First-principles data

When a 5-layer stack of MoS2 in AbA BcB AbA BaB CbC stacking (stacking sequence read from the bottom up, capital letters denote anions) is calculated with optB86b-vdW (remark: not checked against measurements), the VBM energy with the top-side vacuum level set to zero is -5.428 eV and the E$_{C}$ − E$_{vac}$,top is -4.462 eV. When a 5-layer stack of WSe2 in AbA BcB CaC BcB CaC stacking (stacking sequence read from the bottom up, capital letters denote anions) is calculated with rev-vdW-DF2 (remark: not checked against measurements), the VBM energy with the top-side vacuum level set to zero is -5.116 eV and the E$_{C}$ − E$_{vac}$,top is -4.059 eV. We ran PBEsol on 2D In$_{2}$Se$_{3}$ (monolayer, structure type α-In$_{2}$Se$_{3}$) (biaxially strained by -4%, initialized in a polar state and then relaxed, six-coordinate metal layer above the four-coordinate one) (remark: not checked against measurements; another form is lower than the polar one) and found that its VBM energy with the top-side vacuum level set to zero is -6.017 eV and its E$_{C}$ − E$_{vac}$,top is -5.222 eV. When a 5-layer stack of WS2 in AbA BcB CaC AbA BaB stacking (stacking sequence read from the bottom up, capital letters denote anions) is calculated with r2SCAN+rVV10 (remark: not checked against measurements), the Γ-point valence band edge referenced to the upper vacuum level is -5.366 eV, the projected weight of the highest-energy valence band state on layer 1 from the bottom is 2 %, the projected weight of the highest-energy valence band state on layer 2 from the bottom is 13 %, the projected weight of the highest-energy valence band state on layer 3 from the bottom is 35 %, the projected weight of the highest-energy valence band state on layer 4 from the bottom is 40 % and the projected weight of the highest-energy valence band state on layer 5 from the bottom is 11 %.